KSb4F13 (I-4): calculated and measured properties

Lattice constant c: expt.: 6.365 Å (X-ray diffraction) | calculated: HSE06 6.379 Å
Density: expt.: 4.32 g/cm³ (measured density) | calculated: r²SCAN 4.42 g/cm³
Lattice constant a: expt.: 9.636 Å (X-ray diffraction) | calculated: HSE06 9.843 Å